Q: What does PBE+D3(BJ) give for a sheet of 3R-MoSe2 in R3m (1 layer)?
A: The cleavage energy is 0.56 J/m2.

Q: What does PET-MAD-S 1.6+D3(BJ) (machine-learned potential) give for an isolated sheet of W₂SSe₃ in C2/m (2-layer-thick film)?
A: The cleavage energy is 0.47 J/m2.

Q: What does rev-vdW-DF2 give for an isolated sheet of CrAlO₂Cl₂ in Pmm2 (2-layer-thick film)?
A: The cleavage energy is 0.23 J/m2.

Q: What does r²SCAN+D3(BJ) give for an isolated sheet of W₂SSe₂Te in Cm (2-layer-thick film)?
A: The cleavage energy is 0.49 J/m2.

Q: What does rev-vdW-DF2 give for an isolated sheet of hexagonal graphite (carbon) (layer number N = 1) (remark: doubtful)?
A: The cleavage energy is 0.36 J/m2.

Q: What does PBE+D3(BJ) give for an isolated sheet of ZrMoS₄ in Pmma (layer number N = 1)?
A: The cleavage energy is 0.50 J/m2.

Q: What does r²SCAN+D3(BJ) give for an isolated sheet of alpha-argentic fluoride (4-layer-thick film)?
A: The cleavage energy is 0.70 J/m2.

Q: What does PBE+D3(BJ) give for an isolated sheet of VTeSe in P3m1 (3-layer-thick film)?
A: The cleavage energy is 0.65 J/m2.

Task: estimate the LDA result for an isolated sheet of ScSbSeTe₂ in R3m (3-layer-thick film).
Answer: cleavage energy 0.70 J/m2

Q: What does SevenNet-0+D3(BJ) (machine-learned potential) give for an isolated sheet of CaH₄CdO₄ in P2/m (2-layer-thick film)?
A: The cleavage energy is 0.42 J/m2.

Task: estimate the LDA result for an isolated sheet of alpha-tin(II) selenide (layer number N = 1).
Answer: cleavage energy 0.43 J/m2

Q: What does SevenNet-0+D3(BJ) (machine-learned potential) give for an isolated sheet of In₃GaSe₄ in Cm (layer number N = 1)?
A: The cleavage energy is 0.29 J/m2.